DFT results

PBEsol ΔSCF on r²SCAN+rVV10 geometries gives a C atom (in a molecule with no bond to the surface; bonded to H, N and 2 C; one of 2 alike) of intact adsorbed SiH3(NiPr2) on α-cristobalite SiO2(101) surface with 4.9 single silanol groups per nm² (coverage 0.61 per nm²) (remark: not checked against measurements) a core-level C 1s binding-energy shift (relative to C bonded to H, N and 2 C in gaseous SiH3(NiPr2)) of 0.00 eV.